Calculated properties

According to DFT (PBEsol), tetragonal Cu2HgPbS4 (I-42m) (+1% biaxial strain in the (001) plane) (remark: without LO-TO splitting) has a highest Γ-point phonon frequency of 292 cm⁻¹. According to hybrid DFT (HSE06), orthorhombic Zr5Al (Cmmm) (remark: without LO-TO splitting) has a highest Γ-point phonon frequency of 245 cm⁻¹. According to DFT (PBEsol), Cs2SrCaI2Br4 (I4/mmm) (remark: without LO-TO splitting) has a highest Γ-point phonon frequency of 211 cm⁻¹. At the DFT (PBEsol) level, triclinic ordered AgIn0.5Ga0.5Se0.5Te1.5 (P1) (at 6 GPa) (remark: doubtful: this method may have relaxed the cell to another structure than the given one; without LO-TO splitting) shows a highest Γ-point phonon frequency of 260 cm⁻¹. According to DFT (r2SCAN), Hf2AlSi2 (Immm) (-1.6% biaxial strain in the (010) plane) (remark: without LO-TO splitting) has a highest Γ-point phonon frequency of 455 cm⁻¹. According to DFT (PBEsol), Mg2Cd3S5 (R3m) (at 1 GPa) (remark: without LO-TO splitting) has a highest Γ-point phonon frequency of 391 cm⁻¹. At the hybrid DFT (HSE06) level, cubic MnRu2Sn (Fm-3m) (remark: not the ground state; without LO-TO splitting) shows a highest Γ-point phonon frequency of 227 cm⁻¹. At the PET-OMAD-S (machine-learned potential) level, tetragonal Zr2Nb2CN3 (P4mm) (remark: without LO-TO splitting) shows a highest Γ-point phonon frequency of 650 cm⁻¹.